formula & symmetry & system & method & result \\
\hline
VWO$_4$ & P2/m, #10 & [001] axis strained uniaxially by +1.5% & RPBE & N(E) within ~0.4 eV of E$_F$ 0.445 states/eV per atom; largest on-site spin moment 1.663 μB \\
Ge9Si2C5 & Pm & at 12 GPa & optB88-vdW & N(E) within ~0.4 eV of E$_F$ 0.250 states/eV per atom \\
Ge$_5$C$_7$ & Cm, #8 & under biaxial strain of -2.25% in the (010) plane & GGA-PBEsol & N(E) within ~0.4 eV of E$_F$ 0.143 states/eV per atom; strain energy 5.661 meV atom⁻¹; average of the two in-plane principal stresses (tension taken as positive) -3.822 GPa \\
WVMo$_2$S$_8$ & P$\bar{6}$m2, #187 & - & DFT-LDA & N(E) within ~0.4 eV of E$_F$ 0.211 states/eV per atom; largest on-site spin moment 0.000 μB; spin polarization near the Fermi level -8.05 % \\
Si$_2$GeSn & Cm, #8 & under biaxial strain of +0.5% in the (001) plane & GGA-PBEsol & N(E) within ~0.4 eV of E$_F$ 0.096 states/eV per atom; strain energy 0.508 meV atom⁻¹; average of the two in-plane principal stresses (tension taken as positive) 0.803 GPa \\
VGe2 & Pnma & - & GGA-PBE & N(E) within ~0.4 eV of E$_F$ 0.716 states/eV per atom \\
V2TaNbO8 & Pm & spins ferromagnetic & vdW-DF-C09 & N(E) within ~0.4 eV of E$_F$ 0.432 states/eV per atom; spin polarization near the Fermi level 61.94 %; largest on-site spin moment 1.501 μB \\
Ni$_3$Co$_4$Fe$_7$ & P4/mmm, #123 & -2.25% [001] uniaxial strain, lateral dimensions fixed & GGA-PBEsol & N(E) within ~0.4 eV of E$_F$ 1.038 states/eV per atom; spin polarization near the Fermi level -64.45 %; largest on-site spin moment 2.692 μB; tension-positive uniaxial stress -5.792 GPa \\
WSnSi & Cm & - & r2SCAN meta-GGA & N(E) within ~0.4 eV of E$_F$ 0.202 states/eV per atom \\
Ti$_3$C$_2$Ge MAX phase & - & under biaxial strain of +1.5% in the (0001) plane & GGA-PBE & N(E) within ~0.4 eV of E$_F$ 0.311 states/eV per atom \\
Ni$_3$CoSi$_8$ & C2/m, #12 & under biaxial strain of -2% in the (100) plane & GGA-PBEsol & N(E) within ~0.4 eV of E$_F$ 0.191 states/eV per atom; strain energy 11.52 meV atom⁻¹; average of the two in-plane principal stresses (tension taken as positive) -7.315 GPa \\
WV3SeTe7 & Pm & -1% biaxial strain in the (001) plane & r2SCAN meta-GGA & N(E) within ~0.4 eV of E$_F$ 0.608 states/eV per atom \\
ReW$_2$O$_9$ & P$\bar{3}$m1, #164 & under biaxial strain of +1.6% in the (0001) plane & GGA-PBEsol & N(E) within ~0.4 eV of E$_F$ 0.142 states/eV per atom; strain energy 6.129 meV atom⁻¹; average of the two in-plane principal stresses (tension taken as positive) 4.690 GPa \\
PdWSi & Pnma, #62 & under biaxial strain of +2% in the (001) plane & GGA-PBE & N(E) within ~0.4 eV of E$_F$ 0.505 states/eV per atom; strain energy 9.261 meV atom⁻¹; average of the two in-plane principal stresses (tension taken as positive) 4.916 GPa \\
Hf2Al3C4 & P63/mmc & - & r2SCAN meta-GGA & N(E) within ~0.4 eV of E$_F$ 0.093 states/eV per atom \\
Co3Ni5Si8 & Pm & +1% uniaxial strain along [001] & LAK & N(E) within ~0.4 eV of E$_F$ 0.311 states/eV per atom \\